In4AsP3 [P-43m], interstitial Ar, an ordered alloy by HSE06 -> distance from the Ar atom to its nearest neighbour, In (charge +2) 2.78 Å, distance from the Ar atom to its nearest neighbour, In (charge 0) 2.79 Å